With r²SCAN, we obtain for Na on Al's site in AuAl2 in Fm-3m (rich limits set by the pure elements or spontaneous vacancies, ignoring other compounds) (remark: not checked against measurements) a dissolution energy of Na from bulk Na (Au-rich) of 0.55 eV and a dissolution energy of Na from bulk Na (Al-rich) of 1.28 eV.
With r²SCAN, we obtain for one impact of a neutral 25 eV Kr atom on reconstructed F-terminated a-SiO₂ surface (normal incidence, impact line 0.56 Å from a F atom 1.4 Å below the top and 0.92 Å from a Si atom 2.3 Å below the top, slab at 0 K, at peak force on the projectile) (remark: not checked against measurements; one trajectory, not a mean; a learned potential made the glass) a relative potential energy (reference: substrate at rest, projectile far from the surface) of 5.81 eV.
Calculations on MoOCl₃ adsorbed on NH-precovered Mo(110) with 10.7 NH per nm² (1.12 nm² of surface per periodic cell) with RPBE//rev-vdW-DF2 (remark: the same calculation in rev-vdW-DF2 missed its lab check on clean surfaces; the layer rearranges into a higher form than its reference, and a lower one may exist; it may split as it lands; an adsorbed state may be short-lived) yield a change in E_ads with respect to the pristine surface (positive = less strongly bound) of 2.72 eV.
Calculations on one Ne atom on free-standing monolayer 1H-MoS2 with a vacancy of one Mo and all its six S neighbours (physically adsorbed) with HSE06-D3(BJ) on r2SCAN+rVV10 geometries yield a M_tot (spin) of 6 μ_B, a m_opp,max within the PAW sphere of 0.20 μ_B, a largest absolute atomic moment inside the PAW augmentation sphere of 1.12 μ_B and a computed E_g at Γ (74-atom periodic sheet) of 0.69 eV.
Calculations on Ag_Sb in orthorhombic S₃Sb₂ (Wyckoff position 4c, coordinated by 6 S at an average distance of 2.84 Å, most favourable growth conditions, Δμ_Ag = -0.23 eV and Δμ_Sb = -0.76 eV relative to the elemental phases) with r2SCAN+rVV10 with HSE06 band edges (remark: not checked against measurements) yield a charge-state +1 formation energy (E_F at the VB maximum) of 0.66 eV, a charge-state -1 formation energy (E_F at the VB maximum) of 1.43 eV and a charge-state -3 formation energy (E_F at the VB maximum) of 4.00 eV.
Calculations on Si–N bond cleavage by aqueous OH⁻ in the silicon nitride cluster model SiF₃-NHSiH₃ (with 2 extra explicit water molecules and 1 M etchant, via an associative route) with PBE0-D3(BJ)/SMD//B3LYP-D4 (remark: this method missed its lab check; ωB97M-V's Si-N barriers are far below those from measured etch rates) yield a Δ‡G at 25 °C (greatest increase from the reactants or any preceding local minimum) of 52.2 kJ/mol and a per-bond log10 TST rate (rate in s⁻¹) for 1 M etchant at T = 25 °C of 3.6.
With HSE06 ΔSCF on r2SCAN geometries, we obtain for S on N's site next to Zn on Ga's site in wurtzite GaN in P63mc (charge 0, atom: Zn with 3 N at 1.97 Å and 1 S at 2.27 Å, part of the defect) (remark: such values missed their lab check, which had only other elements) a Zn 2p binding energy minus that of zinc substituting for gallium in charge state -1 of 0.83 eV.
Calculations on gaseous GeH3 (name: germyl radical) with binary-encounter-Bethe (BEB) theory on G0W0 levels//ωB97X-D3(BJ) (remark: not checked against measurements) yield a total electron impact ionisation cross-section at 70 eV of 5.14 Å², a total electron impact ionisation cross-section at 100 eV of 4.67 Å², a total electron impact ionisation cross-section at 200 eV of 3.36 Å², a total electron impact ionisation cross-section at 500 eV of 1.82 Å² and a total electron impact ionisation cross-section at 1000 eV of 1.07 Å².
With DLPNO-CCSD(T)/CBS//B3LYP-D4 plus ωB97M-V/SMD solvation, we obtain for the splitting of the silicon–hydrogen bond of SiH(GeH₃)F–H (a cluster mimicking SiGe) by the OH⁻ anion in water (with 3 extra explicit water molecules and 1 M etchant, via an associative route) (remark: this method missed its lab check; no saddle was found, so a constrained structure stands in for it) a ΔG_TS2 relative to the free reactants (Si-H breaking, T = 25 °C) of 30.4 kJ/mol.
With r2SCAN+rVV10, we obtain for the reaction SiCl3* → SiCl2* + Cl* (decomposition of an adsorbed fragment; the group's Cl moves to a surface Si atom that is two bonds from its site, and its Si atom bonds to a surface Si atom that is bonded to its site) at two neighbouring rebonded atoms at a step's foot (Si-SiCl3 and Si-Cl) on otherwise bare Si(001)-2×1 surface with rebonded SB-type steps (cell cross-section 4.73 nm² parallel to the surface) (remark: not checked against measurements; a bare dimer is flat rather than buckled in some state; its electronic state is in doubt; the steps were kept buckled, though a level form with spins is lower in some methods) an energy change of the reaction of -0.47 eV and a reaction energy to the product at the most stable site found of -1.02 eV.
With optB88-vdW//rev-vdW-DF2, we obtain for the reaction Rh(acac)(cod)* → Rh(CH3C(O)CHC(CH2)O)(cod)* + H* on Rh(111) precovered with 5.7 CO per nm² (1.57 nm² cell, acac: acetylacetonate, cod: 1,5-cyclooctadiene) (remark: the same calculation in rev-vdW-DF2 missed its lab check on clean surfaces' barriers; any barrier to entering the layer is left out) a TS energy vs. gas-phase reactant of -2.53 eV.
With r2SCAN+rVV10//rev-vdW-DF2, we obtain for the reaction SiH2I2* → SiHI2* + H* on Si-terminated PtSi(011) (axes b < a < c) precovered with 15.8 Si per nm² (1.58 nm² cell) (remark: the same calculation in rev-vdW-DF2 missed its lab check on clean surfaces' barriers; the surface itself rearranges; the layer rearranges into a lower form than its reference; an adsorbed state may be short-lived; the search may have missed a lower arrangement of the layer) an activation energy of the reverse reaction from the separately adsorbed products of 1.75 eV.
Calculations on a nearest-neighbor Mg_Si–B_C pair in 4H-CSi in P6₃mc, no. 186 (kk configuration on the C and Si sublattices, M = 2 μ_B (q = +1) and 1 μ_B (q = 0), metastable structure at q = 0) with HISS (remark: one charge is never the lowest (negative U); such values missed their lab check) yield a FWHM at 0 K of the luminescence from electron capture by a centre of charge +1 of 0.36 eV and a 0 K emission peak width (FWHM) for capture of a VBM hole by the 0 charge state of 0.39 eV.
Calculations on P on S's site in free-standing monolayer WS2 (2H) under 2% biaxial tension with HSE (remark: a lower bound, as the guest's own compounds aren't counted; not checked against measurements) yield a charge-neutral formation energy, W-rich limit, P from black phosphorus of 0.67 eV and a charge-neutral formation energy, S-rich limit, P from black phosphorus of 2.02 eV.
Calculations on hydroxylated monoclinic ZrO₂ (1̄11) surface with 4.5 bridging OH/nm², after uptake of 0.8 HCl/nm² (simulation cell with a 1.33 nm² cross-section parallel to the surface) with RPBE//r2SCAN+rVV10 (remark: a rebuilt layer, which a real surface needn't reach) yield a surface-modification-induced change in vacuum level relative to the electrostatic potential at the slab center of 0.26 eV.
Calculations on the sublimation 1/2 Al2(C6H14NO)2(Me)4(s) → AlC8H20NO(g) (C6H14NO has SMILES CC(C)N([O-])C(C)C) (P1̄ molecular crystal with 1 formula unit in the primitive unit cell) with PBE0-D4//rev-vdW-DF2 (remark: the same calculation in rev-vdW-DF2 missed its lab check on differences between like compounds) yield an energy of sublimation in the static-lattice approximation of 138.4 kJ/mol and a sublimation enthalpy ΔH_sub at 298 K of 133.4 kJ/mol.
With rev-vdW-DF2, we obtain for CH3 adsorbed on Ru(0001) precovered with 5.9 O per nm² (1.02 nm² cell) a net Bader charge of the adsorbate of -0.22 e, a work function shift upon adsorption of -0.37 eV and a highest unscaled harmonic adsorbate frequency ω_max of 2973 cm-1.
With r²SCAN, we obtain for V migration by the interstitial mechanism in TiSi in Pnma (axes b < c < a) (remark: not checked against measurements) an activation energy for migration in the [010] direction of 0.48 eV, a 3D migration barrier of 0.69 eV and a highest saddle-point energy along the V diffusion path relative to bulk V of 5.03 eV.
Calculations on an ordered monolayer of the carboxylic acid C13H26O2 (R-COOH → RCOO* + ½ H2, R = dodecyl) on bare CoSi2(111), ending in a Si-Co-Si trilayer (3.28 molecules per nm², 2 per cell) with optB88-vdW on rev-vdW-DF2 geometries (remark: this kind of calculation missed its lab check; such changes were mostly too negative; noisy by about 0.05 eV) yield a work function shift relative to the uncoated surface of -2.25 eV.
Calculations on gaseous Rh(CH3)3F3 with ωB97X-D3(BJ) (remark: a species has a lower, rearranged form) yield a μ of 3.37 D.
Calculations on a nearest-neighbor In_Zn–Cu_Zn pair in OZn (lowest formation energy configuration for each q) with HSE (remark: not checked against measurements) yield a V_rel (q = 0) of 8.4 Å3, a slope of the defect formation energy versus biaxial strain in the (001) plane (tensile positive) for charge state 0 of -121 meV/%, a rate of change of the formation energy with uniaxial-stress tensile strain along [100], q = 0, lowest value over orientations of -45 meV/% and a highest slope of formation energy vs. tensile strain among defect orientations, uniaxial stress along [100], charge 0 of -29 meV/%.
With LAK on r2SCAN geometries, we obtain for P-4m2 GaAlAs₂ with 6.8×10²⁰ C atoms/cm³ occupying 6.25% of the Ga positions (ordered alloy, periodically repeated neutral dopants, lattice constants fixed at the undoped r2SCAN values, no SOC) (remark: not checked against measurements) a Γ-valley energy relative to the conduction band minimum in the undoped host of 0.143 eV and a Γ→M conduction valley energy at fraction 0.94 relative to the conduction band edge (undoped host) of 0.248 eV.
Calculations on the first transition state in the aqueous cleavage of the Si-O bond of SiF3-OZr(OH)3 (a cluster model of a silicate of Zr) by HF2⁻ (3 further explicit waters, etchant at 1 mol/L, associative path; at this point: Si-F forms) with B3LYP-D4/C-PCM yield a Si–O distance to the leaving group of 1.574 Å, a magnitude of the imaginary frequency ν‡ of 76 cm-1, a Si-F distance (forming bond) of 2.470 Å and an angle between the incoming and leaving groups at the reaction center of 82 deg.
Calculations on an ordered monolayer of the sulfonic acid C12H26O3S (R-SO3H → RSO3* + ½ H2, R = dodecyl) on unmodified aluminum (111) (3.63 molecules/nm², 1 per cell) with rev-vdW-DF2 (remark: not checked against measurements; a thicker slab binds a little more weakly) yield an energy of reaction per attached molecule starting from the unfunctionalised substrate and the gas (negative if downhill) of -3.06 eV and a reaction energy per unit area relative to the uncoated surface and gas-phase molecules (negative = favorable) of -11.1 eV/nm².